monoclinic caustic soda(010) (space group P2$_{1}$/m), d$_{slab}$ = 6.8 Å / r2SCAN meta-GGA / E$_{vac}$ − E$_{CBM}$: 1.1 eV
monoclinic ordered BeCd$_{0.5}$Zn$_{0.5}$Te$_{1.5}$Se$_{0.5}$(010) (space group Cm), d$_{slab}$ = 10.3 Å / DFT (PBEsol) / E$_{vac}$ − E$_{CBM}$: 3.6 eV
AgReO4 (space group I41/a), neutral Ag vacancy, 48-atom cell, from the pure elements / BLYP (remark: doubtful: it includes the strain energy of another functional's geometry) / E$_{form}$: 1.6 eV
CsCl-type IrAl(110), d$_{slab}$ = 16.9 Å / DFT (PBEsol) / work function φ: 5.1 eV